Simulation summary

Ba1 In1 O5 Ta1 (C2/c, monoclinic), n-type carriers; HSE06+SOC; thermopower at 900 K for a doping level of 1e+18 cm⁻³: -546 uV/K; thermopower at 900 K for a doping level of 1e+19 cm⁻³: -349 uV/K; thermopower at 900 K for a doping level of 1e+20 cm⁻³: -167 uV/K
Bi1 Sc1 Se3 (P21/m, monoclinic); r2SCAN+rVV10 (remark: without LO-TO splitting); highest-frequency Γ mode without LO–TO splitting: 276 cm^-1
Be1 Cr1 Nd3 S7 (P63, hexagonal), evaluated at temperature T = 600 K; r²SCAN; cubic anharmonic force as a percentage of the harmonic force at classical thermal displacements: 25; % of heat-carrying phonon scattering from 4ph processes: 7; percentage of lattice thermal conductivity from wave-like tunnelling: 19
Sr3Co2TaO9 (C2); r2SCAN+U and HSE06; maximum longitudinal piezoelectric coefficient e33*: 1.96 C m⁻²; max. longitudinal piezo coefficient d: 19.4 pC/N; maximum shear piezoelectric coefficient d: 86.1 pC/N; abs(dh): 0.2 pC/N; max. longitudinal piezo voltage constant g: 42.6 mV m/N; maximum thickness-mode electromechanical coupling coefficient k_t²: 3.0 %
VO2(B); r2SCAN+U (remark: has imaginary modes; may be too low, without LO-TO splitting); phonon cutoff frequency: 913 cm^-1
Zr2GaC (R-3m); r²SCAN; resistivity ρa at T = 300 K: 18 micro-ohm cm; electrical resistivity along the c axis at 300 K: 54 micro-ohm cm
Ba2 S4 Si1 (Pnma, orthorhombic), mobile holes (h⁺); r2SCAN+SOC; thermopower at 900 K for a doping level of 1e+18 cm⁻³: 774 uV/K; thermopower at 900 K for a doping level of 1e+19 cm⁻³: 576 uV/K; thermopower at 900 K for a doping level of 1e+20 cm⁻³: 377 uV/K; thermopower at 900 K for a doping level of 1e+21 cm⁻³: 179 uV/K
Ca1 O8 Zn7 (P3m1, trigonal), n-type carriers; HSE06+SOC; thermopower at 900 K for a doping level of 1e+18 cm⁻³: -471 uV/K; thermopower at 900 K for a doping level of 1e+19 cm⁻³: -277 uV/K; thermopower at 900 K for a doping level of 1e+20 cm⁻³: -110 uV/K
Bi1 O1 Sb1 Sr4 (I4mm, tetragonal); r2SCAN+rVV10 and r2SCAN (remark: signs depend on the cell's orientation); d15 coefficient: 0.4 pC/N; d31 coefficient: -5.6 pC/N; d33 coefficient: 24.1 pC/N
HfZrO4 (P-1); r²SCAN; phonon cutoff frequency: 803 cm^-1; maximum ωLO(Γ): 803 cm^-1; average phonon frequency: 372 cm^-1; Debye temperature ΘD based on the mean phonon frequency ⟨ω⟩: 713 K; largest phonon band gap: 0 cm^-1; ZPE: 69.1 meV/atom
monoclinic CuF2 (P21/c, monoclinic); r²SCAN; average phonon frequency of the Cu atoms: 214 cm^-1; average phonon frequency of the F atoms: 299 cm^-1
ordered Ga0.875Al0.125P (F-43m, cubic); r²SCAN; frequency of the most intense Raman mode: 357 cm^-1; percentage share of the strongest Raman line in the spectrum's area: 64; Raman scattering efficiency S of the strongest mode: 440 ×10⁻⁹ per cm per sr; differential Raman cross section per unit volume summed over all lines: 690 ×10⁻⁹ per cm per sr; ⟨ε∞⟩: 9.11